Simulation summary

Compound	Symmetry	Case	Theory	Remark	Result
PtRuTa2	C2/m	-	PET-OMat-S (machine-learned potential)	-	wavenumber of the lowest-lying optical phonon at the Brillouin zone centre (negative if imaginary) 49.79 cm^-1
C2CoNi11Zn4	Fmmm	-	SevenNet-0 (machine-learned potential)	-	bulk elastic modulus 186 GPa
CoCuF8FeSr	Cmm2	-	GGA-PBEsol	-	magnetic moment 0.67 μB per atom
GeSeTe	P21/m	two-dimensional (2D) nanosheet, layer count 2	r2SCAN+rVV10	-	D(E) averaged from about 0.2 eV below to about 0.2 eV above EF 0.043 states/eV per atom
MgLaNi2Ga2	P-3m1	-	HSE12s	-	D(E) averaged from about 0.2 eV below to about 0.2 eV above EF 0.483 states/eV per atom
ordered Ge1.5Si1.5C4	R3m	phosphorus-on-silicon substitution (PSi) (site 2 of 3), with 16.7% phosphorus	r²SCAN	-	lattice parameter a 3.095 Å; unit-cell edge length c 52.73 Å; ⟨d⟩ from the doped site to its 4 NNs 1.846 Å; volumetric strain based on volume per atom -0.325 %
ZnMn3O7	R-3	neutral Mn interstitial, 44-atom cell, from the pure elements	mBEEF	not the ground state; doubtful: it includes the strain energy of another functional's geometry	formation energy E_f -1.28 eV
CaGe2Zn3 (100)	C2/m	14.4 Å thick	vdW-DF3-opt2	-	D(E) averaged from about 0.2 eV below to about 0.2 eV above EF 0.330 states/eV per atom
B2 RuV	Pm-3m	sodium-on-vanadium substitution (Na_V), 1 out of 16	r²SCAN	-	substitutional energy 1.47 eV
MnMoO6Te	P21212	-	rVV10	not the ground state	average volume per atom 13.7 Å³ per atom
AlBaSi2Zn (100)	I-4m2	8.9 Å thick	MS0	doubtful: it includes the strain energy of another functional's geometry	γ_surf 0.62 J m⁻²
Hf2SSe5Ta	-	two-dimensional (2D) nanosheet	HSE	doubtful	D(E) averaged from about 0.4 eV below to about 0.4 eV above EF 0.304 states/eV per atom
Sn2Ta (010)	Fddd	9.8 Å thick	r²SCAN	-	D(E) averaged from about 0.2 eV below to about 0.2 eV above EF 0.571 states/eV per atom
ordered Sn0.0625Si0.9375	P3m1	neutral silicon vacancy (VSi) (site 5 of 15), 64 atoms/cell	r²SCAN	doubtful: the cell, or its vacuum, may be too small for this result	mean radial shift ⟨Δr⟩ of the defect's first neighbours (negative if inward) 0.198 Å; greatest distance moved by any host atom 0.856 Å
GaIr2Y5	Fmmm	mercury-on-gallium substitution (HgGa), 1 out of 4	HSE	-	D(E) averaged from about 0.4 eV below to about 0.4 eV above EF 0.747 states/eV per atom
ordered In0.625Ga0.375Sb	P1	neutral antimony vacancy (VSb) (site 8 of 8), 32 atoms/cell	HSE	-	calculated energy gap between occupied and unoccupied states 0.000 eV